When Bi2ZnO6 (P42/mnm) is calculated with r²SCAN+rVV10, the theoretical bandgap is 0.0 eV. When Bi2ZnO6 (P42/mnm) is measured, the band gap is 1.53 eV (trirutile).